First-principles data

Ag<sub>4</sub>CdSi<sub>2</sub>Te<sub>7</sub> in C2 / DFT-r2SCAN / enthalpy of formation -0.2 eV/atom
Tl<sub>3</sub>HfS<sub>2</sub> in R3m / r2SCAN+rVV10 / enthalpy of formation -0.9 eV/atom
PdSeS in Cc / r2SCAN+rVV10 / enthalpy of formation -0.3 eV/atom
Zr<sub>2</sub>VCo<sub>2</sub> in Immm / revTPSS / enthalpy of formation -0.3 eV/atom
TlSc<sub>2</sub>InTe<sub>3</sub>Se in R3m / DFT-r2SCAN / enthalpy of formation -1.1 eV/atom
MnRhO<sub>4</sub> in I4<sub>1</sub>md / r2SCAN+U / enthalpy of formation -1.4 eV/atom
Ta<sub>2</sub>B<sub>2</sub>C in R-3m / DFT-r2SCAN / enthalpy of formation -0.7 eV/atom
Cu2In4Se7 in C2 / r2SCAN+rVV10 / enthalpy of formation -0.6 eV/atom